r2SCAN meta-GGA run on B for Si in plane 4 (site 1, with 4 Si as neighbours) at a contact of amorphous Ti0.50Si0.50 on Si, sample 5 finished: extra volume due to the impurity atom = -11.1 Å^3, residual energy after dopant removal = 0.00029 eV, residual volume change after dopant removal (absolute value) = 0.082 Å^3
a tunnelling model on HSE06 (our DFT code, unrelaxed) run on In substituting for Si in plane 4 (site 1, 4 Si neighbors) at the a-Ti0.50Si0.50/Si interface, sample 11 finished: log10 of the specific contact resistivity in Ω·cm² = -9.20
PET-MAD (a learned potential) run on Σ17(223) grain boundary in Ir with C in hole 1 and H in hole 2 and P for its tight atom finished: segregation energy per point defect = -0.725 eV, grain boundary energy (GBE) = 0.0447 J m⁻², GB expansion eGB = 0.739 Å
r2SCAN meta-GGA run on As substituting for Si in plane 4 (site 4, 4 Si neighbors) at the a-Ti0.50Si0.50/Si interface, sample 9 finished: extra volume due to the impurity atom = 4.44 Å^3, residual energy after dopant removal = 0.00039 eV, residual volume change after dopant removal (absolute value) = 0.084 Å^3
a tunnelling model on r2SCAN (VASP, relaxed) run on S for Si in plane 1 (site 2, with 2 Ti and 3 Si as neighbours) at a contact of amorphous Ti0.50Si0.50 on Si, sample 6 finished: log10 of the specific contact resistivity in Ω·cm² = -9.34
PET-MAD (a learned potential) run on C migration along O-Si⁴⁺-O at the Si(001)/SiO2 interface under +4.5% strain (model A, around site 30, Si-O-Si angles 161° and 154°) finished: total-energy change for the migration step = -0.475 eV, migration energy barrier = 1.27 eV
r2SCAN (our DFT code, unrelaxed, k points: 4) run on Al_Ge substitutional defect with 4 Ti, 2 Ge and 1 Si neighbours in the a-Ti0.50(Si,Ge)0.50 contact layer on Si0.5Ge0.5 (site 3 of sample 4) finished: energy change on segregation from the bulk = -0.317 eV, electron SBH shift = 0.0654 eV
LDA (CP2K, on a learned potential's structure) run on S-segregated Σ5(310) boundary in Cu (interstitial position 1) finished: specific GB resistivity γ = 0.8562 fΩ m²
r2SCAN (VASP, relaxed, spin orbit: False) run on antimony replacing silicon at site 3 (surrounded by 2 Ti and 3 Si) in atomic plane 2 of sample 9 of an amorphous Ti0.50Si0.50 contact on silicon finished: energy change on segregation from the bulk = -0.336 eV, electron SBH shift = -0.00265 eV, extra volume due to the impurity atom = 11.7 Å^3
r2SCAN (our DFT code) run on B-segregated Σ5(210) boundary in Co (interstitial position 1) finished: segregation energy per point defect = -2.25 eV, grain boundary energy (GBE) = -1.15 J m⁻²
PET-MAD (a learned potential) run on Si hopping along Ge(for Si³⁺)-CH2(for O)-Si⁴⁺ at a Si(110)/SiO2 interface, model D (across 3: Si-O-Si 125°) at -3.0% strain finished: total-energy change for the migration step = 0.805 eV, migration energy barrier = 0.867 eV
PET-MAD (a learned potential) run on B hopping along Si²⁺-N(for O)-Si⁴⁺ at a Si(001)/SiO2 interface, model A (across 21: Si-O-Si 148°) finished: total-energy change for the migration step = 0.534 eV, migration energy barrier = 1.78 eV